ScHfIrPd (space group F-43m), (110) surface, 11.5 Å film; GGA-PBEsol; density of states within about 0.2 eV of the Fermi energy 0.609 states/eV per atom
Y4ZnAl3 intermetallic (space group P4/mmm, No. 123), (110) surface plane, 10.0 Å thick film; GGA-PBEsol; density of states within about 0.2 eV of the Fermi energy 0.601 states/eV per atom